DFT results

(113) Pt$_5$AgSi surface (space group P4/mmm) by PBEsol -> electron work function 5.32 eV
Cu7Ag (space group Pmmm), (110) surface by r2SCAN -> electron work function 4.73 eV